{"compound": "bare germanium (001) wafer surface, 2×1 reconstructed", "system": "reaction Si2H6(g) → Si2H5* + H* (dissociative adsorption; Si2H5 goes to the Ge atom and H to the Si atom) at the two atoms of one dimer (bare Ge and bare Si), surface cell area 2.56 nm²", "method": "rev-vdW-DF2//r2SCAN+rVV10", "remark": "not checked against measurements", "adsorption energy of the reactant before it reacts (negative values mean binding) [eV]": -0.49, "energy of the product relative to the separated reactants [eV]": -1.76}
{"compound": "O at an interstitial site in amorphous In-Ga-Zn oxide (In:Ga:Zn = 5:1:6 at. ratio)", "system": "at a site where it rests at charge 0 as a peroxide ion, with O bonded to In at 2.20 Å, In at 2.28 Å, In at 2.55 Å, and O bonded to In at 2.23 Å, In at 2.28 Å, Zn at 2.40 Å", "method": "HSE06 (relaxed in HSE06)", "remark": "a learned potential made the glass; not checked against measurements, and a related check on crystals missed; one site in one model; includes a lasting rearrangement of the glass", "(-/2-) level's depth below the conduction band minimum [eV]": 1.41, "(0/2-) level relative to the valence band maximum [eV]": 1.55, "(-/2-) level relative to the valence band maximum [eV]": 0.87}